## otherwise Cl-terminated Si(001)-(2×1), reaction SiH3CH3(g) → SiH3* + CH3* (dissociative adsorption) at the two atoms of one dimer (bare Si and bare Si), calculated in a cell of 2.36 square nanometers
transition-state theory on rev-vdW-DF2//r2SCAN+rVV10 results
remark: r2SCAN+rVV10 missed its lab check on barriers; a higher saddle may lie on the way
decadic logarithm of the rate of passage over the barrier (s⁻¹ per empty site) starting from gas at 1 Torr and 400 °C: -2.7
decadic logarithm of the rate of passage over the barrier (s⁻¹ per empty site) starting from gas at 1 Torr and 600 °C: -1.7
decadic logarithm of the rate of passage over the barrier (s⁻¹ per empty site) starting from gas at 1 Torr and 800 °C: -1.0
decadic logarithm of the rate of passage over the barrier (s⁻¹ per empty site) starting from gas at 1 Torr and 1000 °C: -0.5
log10(k/s⁻¹) from the adsorbed state at 400 °C: 2.8
log10(k/s⁻¹) from the adsorbed state at 600 °C: 4.9

## (101) face of α-cristobalite (SiO<sub>2</sub>) bearing 4.9 single silanols (≡Si–OH) per square nanometre, reaction O-H* + AlHMe2 → O-AlMe2* + H2 (first ligand exchange), calculated in a cell of 1.63 square nanometers
transition-state theory on RPBE//r2SCAN+rVV10 results
remark: r2SCAN+rVV10 missed its lab check on barriers
decadic logarithm of the rate of passage over the barrier (s⁻¹ per empty site) starting from gas at 1 Torr and 300 °C: -0.2
decadic logarithm of the rate of passage over the barrier (s⁻¹ per empty site) starting from gas at 1 Torr and 400 °C: -0.2
log10(k/s⁻¹) from the adsorbed state at 100 °C: 6.0
log10(k/s⁻¹) from the adsorbed state at 200 °C: 7.5
log10(k/s⁻¹) from the adsorbed state at 300 °C: 8.4
log10(k/s⁻¹) from the adsorbed state at 400 °C: 9.1